Computed values

Task: estimate the DFT-r2SCAN result for S substituting for C in La2Ru2CGe2 (C2/m) (1 in 4).
Answer: lattice constant a 11.54 Å, lattice constant b 4.218 Å, lattice constant c 7.282 Å, mean distance from the doped site to its 2 nearest neighbours 2.212 Å and change in volume per atom 1.820 %